DFT results

- Bi3 S2 Te2 (C2/m, #12): r²SCAN+rVV10 elastic constant (C44) 4.8 GPa, elastic constant (C55) 8.0 GPa, elastic constant (C66) 5.3 GPa, elastic constant (C15) 5.2 GPa, elastic constant (C25) 12.7 GPa, elastic constant (C35) 11.6 GPa
- manganese aluminum telluride Mn$_{3}$AlTe$_{6}$ (Pm, #6): r²SCAN+rVV10 elastic constant (C44) 7.8 GPa, elastic constant (C55) 4.5 GPa, elastic constant (C66) 18.4 GPa, elastic constant (C15) -0.9 GPa, elastic constant (C25) -1.1 GPa, elastic constant (C35) -3.5 GPa
- La-Ru-Ga compound LaRuGa (P4/nmm, #129): r²SCAN elastic constant (C11) 154 GPa, elastic constant (C12) 64.7 GPa, elastic constant (C13) 26.1 GPa, elastic constant (C33) 74.2 GPa, elastic constant (C44) 9.4 GPa, elastic constant (C66) 68.8 GPa
- Sc-Mg-Nb compound Sc$_{2}$MgNb (Cmmm, #65): r²SCAN elastic constant (C11) 72.8 GPa, elastic constant (C12) 63.3 GPa, elastic constant (C13) 55.8 GPa, elastic constant (C22) 94.4 GPa, elastic constant (C23) 39.4 GPa, elastic constant (C33) 98.2 GPa
- Sr-Cu-In compound SrCuIn (C2/m, #12): r²SCAN elastic constant (C46) 5.6 GPa
- Mn4ZnSnC2 (P-6m2): r²SCAN elastic constant (C11) 220 GPa, elastic constant (C12) 64.8 GPa, elastic constant (C13) 43.6 GPa, elastic constant (C33) 195 GPa, elastic constant (C44) 55.1 GPa
- chromium titanium oxide Cr$_{7}$TiO$_{12}$ (P1, #1): r²SCAN+U elastic constant (C44) 84.7 GPa, elastic constant (C55) 98.9 GPa, elastic constant (C66) 143 GPa, elastic constant (C14) -0.7 GPa, elastic constant (C15) 1.4 GPa, elastic constant (C16) -3.2 GPa
- tantalum vanadium carbide TaV$_{5}$C$_{6}$ (C2/m, #12): r²SCAN elastic constant (C11) 599 GPa, elastic constant (C12) 154 GPa, elastic constant (C13) 170 GPa, elastic constant (C22) 580 GPa, elastic constant (C23) 161 GPa, elastic constant (C33) 587 GPa
- K3 S4 Sb1 (I$\bar{4}$3m, #217): r²SCAN+rVV10 (remark: elastically unstable) elastic constant (C11) 45.6 GPa, elastic constant (C12) 7.0 GPa, elastic constant (C44) -1.2 GPa
- A15 Nb$_{3}$Al (Pm$\bar{3}$n, #223): r²SCAN elastic constant (C11) 259 GPa, elastic constant (C12) 122 GPa, elastic constant (C44) 18.1 GPa
- ordered CuAlTe$_{1.5}$Se$_{0.5}$ (C2, #5): r²SCAN+rVV10 elastic constant (C46) 0.1 GPa
- niobium selenide Nb$_{3}$Se$_{5}$ (P1, #1): r²SCAN elastic constant (C45) -1.0 GPa, elastic constant (C46) -0.5 GPa, elastic constant (C56) 5.4 GPa